Compound  Space group  Case  Theory  Remark  Result
triclinic Mn₄GaAl  P1̄, #2  neutral missing gallium atom, under gallium-rich conditions  DFT-r2SCAN  -  ΔEf 1.8 eV
trigonal MgZn₄S₅  P3m1, #156  missing zinc atom, on the 1b lattice site, (x, y, z) = (1/3, 2/3, 0.7)  r2SCAN with HSE06 band edges  -  0–0 transition energy for electron capture starting from charge state -1 2.02 eV; Franck–Condon shift for electron capture at charge -1 0.41 eV; mean phonon energy of the q → q − 1 electron-capture transition with q = -1 29 meV; lower bound on the Huang–Rhys factor S for electron capture in charge state -1 14.0; classical barrier for nonradiative electron capture in the -1 charge state 1.60 eV; peak emission energy Eem for electron capture at charge -1 (if radiative) 1.62 eV
CaZn2Si2  I4/mmm  neutral Zn vacancy, Zn-rich  DFT-r2SCAN  -  ΔEf 0.4 eV
orthorhombic Ga₂S₃  Imm2, #44  antisite gallium on the sulfur sublattice, 4d site at (0, 0.33, 0.24), at the chemical potential limit giving the lowest defect formation energy  r2SCAN with HSE06 band edges  further charges may be stable  charge-state +1 formation energy (EF at the VB maximum) 1.86 eV; charge-state 0 formation energy (EF at the VB maximum) 3.26 eV; charge-state -1 formation energy (EF at the VB maximum) 3.93 eV; charge-state -2 formation energy (EF at the VB maximum) 6.45 eV; charge-state -3 formation energy (EF at the VB maximum) 9.32 eV
Sc₀.₃₇₅Y₀.₆₂₅VO₄  I4₁/amd, #141  random substitutional alloy  DFT-HSE06  -  calculated band gap 4.3 eV
trigonal Li₂Pt(IO₃)₆  P3, #143  carbon incorporated on the oxygen sublattice, defect at 3d (0.53, 0.39, 0.32), referenced to the host's decomposition phases  r2SCAN with HSE06 band edges  -  charge-state +2 formation energy (EF at the VB maximum) 3.41 eV; charge-state +1 formation energy (EF at the VB maximum) 5.17 eV; charge-state 0 formation energy (EF at the VB maximum) 6.61 eV; charge-state -1 formation energy (EF at the VB maximum) 9.53 eV; charge-state -2 formation energy (EF at the VB maximum) 12.74 eV
bixbyite In₂O₃  Ia3̄, #206  Laᵢ diffusion, q = +3  DFT-HSE06  -  migration barrier in all three dimensions 2.10 eV
monoclinic NiPdTe₄  P2/m, #10  -  r2SCAN+rVV10  -  interlayer spacing in the crystal 5.21 Å; shortest interlayer contact 3.38 Å
cubic Y₃ScO₆  Ia3̄, #206  interstitial scandium  DFT-HSE06  -  (+3/+2) charge transition level above the VBM 3.83 eV; (+3/+2) charge transition level below the CBM 1.54 eV; (+2/+1) charge transition level above the VBM 4.57 eV; (+2/+1) charge transition level below the CBM 0.80 eV; (+1/0) charge transition level above the VBM 4.65 eV; (+1/0) charge transition level below the CBM 0.72 eV
BiIrSe  P213  I on Se's site, in the growth that favours it most  r2SCAN with HSE06 band edges  further charges may be stable  E_form (EF at midgap) 1.54 eV
pyrite-type PtAs₂  -  (111) surface, 3 As termination above As, from the bulk band edges  DFT-HSE06  -  ionisation energy 5.3 eV
diamond cubic Si  -  hydrogen at an interstitial site, under the most favorable growth conditions for the defect  r2SCAN with HSE06 band edges  further charges may be stable  charge-state +1 formation energy (EF at the VB maximum) 1.49 eV; charge-state 0 formation energy (EF at the VB maximum) 2.36 eV; charge-state -1 formation energy (EF at the VB maximum) 3.17 eV
KPO2NH  R-3  (10-11) surface, ending in O over KO  DFT-r2SCAN  -  γ_surf 0.4 J m⁻²
rhombohedral GaAlO₃  R32, #155  nitrogen incorporated on the oxygen sublattice, 9e site (0.71, 0, 0.5)  r2SCAN with HSE06 band edges  further charges may be stable  number of unpaired spins in charge state +3 0.00; number of unpaired spins in charge state +2 1; number of unpaired spins in charge state +1 0.00; number of unpaired spins in charge state 0 1; number of unpaired spins in charge state -1 0.00
rhombohedral Sr₃YCoO₆  R3̄c, #167  (011̄2) surface, half a plane of Co termination above O, from the bulk band edges  r2SCAN+U  -  ionisation energy 4.6 eV
rhombohedral La₂MgNiO₆  R3̄, #148  missing oxygen atom, under the most favorable growth conditions for the defect  r2SCAN with HSE06 band edges  further charges may be stable  E_form (EF at midgap) 0.75 eV
orthorhombic Zr₄CN  Imma, #74  (101) surface, C termination above 4 Zr  DFT-r2SCAN  -  workfunction 5.0 eV
Ba2In5P5  Pnma  (001) surface, ending in InP over In and P, from the bulk band edges  DFT-HSE06  -  ionisation energy 4.3 eV
cubic DyPdBi  F4̄3m, #216  missing dysprosium atom  DFT-HSE06  4f levels left out  (0/−1) charge transition level above the VBM 0.00 eV; (0/−1) charge transition level below the CBM 0.24 eV; (−1/−2) charge transition level above the VBM 0.03 eV; (−1/−2) charge transition level below the CBM 0.21 eV; (−2/−3) charge transition level above the VBM 0.08 eV; (−2/−3) charge transition level below the CBM 0.16 eV
hexagonal Y₅Ge₃  P6₃/mcm, #193  Pd as a dilute alloying solute  DFT-r2SCAN  it replaces Ge  solution energy referenced to the solute chemical potential at saturation 0.57 eV; change in volume on solute incorporation 0.7 Å³ per solute atom
orthorhombic Lu₂Ni₃B₆  Cmmm, #65  (221) surface, 2 B termination above B  DFT-r2SCAN  -  directionally averaged tensile surface stress 1.8 N/m
zinc-blende GaSb  -  Cᵢ diffusion, q = 0  RPA+ on r2SCAN's orbitals  r2SCAN's gap at that k-point is only 0.40 eV in one structure, and the RPA is unsure at small gaps  migration energy for three-dimensional diffusion 0.39 eV
tetragonal MgInAlTe₄  I4̄, #82  antisite indium on the magnesium sublattice  r2SCAN+rVV10 with HSE06 band edges  -  number of unpaired spins in charge state +1 0.00; number of unpaired spins in charge state 0 1; number of unpaired spins in charge state -1 0.00
hexagonal Ba₂Mn₂Sb₂O  P6₃/mmc, #194  (0001) surface, Mn termination above Sb, from the bulk band edges  r2SCAN+rVV10  -  conduction band minimum below the vacuum level 3.8 eV